DFT results

Task: estimate the DFT-PBEsol result for Sr3As2 (P-3m1).
Answer: frequency of the lowest Γ-point optical mode (negative values denote imaginary frequencies) 89.32 cm⁻¹

Q: What does GW (G0W0@r2SCAN) give for MgCO3 (P321) (+1% uniaxial strain along [0001])?
A: The calculated Eg is 8.41 eV.

Q: What does DFT (LDA) give for TiP2O6F2 (P-3) (remark: doubtful)?
A: The hole effective mass (harmonic mean over directions) is 4.073 m0.

Q: What does MACE-MPA-0 (machine-learned potential) give for NaDyS2 (R-3m) (-2% biaxial strain in the (11-20) plane) (remark: without LO-TO splitting)?
A: The highest optical phonon frequency at Γ is 269 cm⁻¹.

Task: estimate the DFT-r2SCAN result for ZnS (P6_3mc) (+3% biaxial strain in the (0001) plane).
Answer: (0001) out-of-plane strain -1.769 %

Q: What does DFT-r2SCAN give for ordered AlAs0.5Sb0.5 (Pmn2_1)?
A: The ΔHf is -0.43 eV atom⁻¹.

Task: estimate the rVV10+U result for CoMnO3 (R3) (on the lattice of CoNbO3).
Answer: largest single-site spin moment (m_max) 3.309 μB

Task: estimate the DFT-PBEsol result for Mg2C (Fm-3m) (remark: without LO-TO splitting).
Answer: highest optical phonon frequency at Γ 404 cm⁻¹

Task: estimate the DFT-r2SCAN result for Zr6PtCu (Pm-3).
Answer: atomic volume 20.1 Å^3/atom

Task: estimate the DFT-r2SCAN result for Ba3Ca2SnS6 (C2).
Answer: ΔHf -2.06 eV atom⁻¹

Task: estimate the rVV10 result for Sn3S2SeTe3 (R3).
Answer: theoretical density 5.652 g/cc, mean nearest-neighbour distance 2.811 Å, cell length a 6.920 Å, cell length c 18.75 Å and mean distance between the tin site and the 6 closest atoms 2.873 Å

Q: What does PET-OMat-S (machine-learned potential) give for HfMoSn2S8 (C2/m) (+1.5% biaxial strain in the (010) plane, other dimensions held)?
A: The frequency of the lowest Γ-point optical mode (negative values denote imaginary frequencies) is -45.04 cm⁻¹.

Experimentally, unstrained BiFeO3 (R3c) has a highest zone-centre phonon of 598.84 cm⁻¹ (E mode, highest Raman-active mode).
Q: What does PBEsol0 give for α-BiFeO3 (-1% biaxial strain in the (0001) plane) (remark: without LO-TO splitting)?
A: The highest optical phonon frequency at Γ is 707 cm⁻¹.

Q: What does GFN1-xTB (tight binding) give for ordered In0.25Ga0.75N (Pmm2)?
A: The atomic volume is 13.8 Å^3/atom.

Q: What does PBEsol+SOC give for KFePb2O6 (R3) (remark: not the ground state)?
A: The net magnetization is 0.29 μB/atom.

Task: estimate the DFT-PBEsol result for NaAgNb6O16 (C2).
Answer: shear sound speed (polycrystalline) 3.012 km/s and elastic Debye temperature θD 435.2 K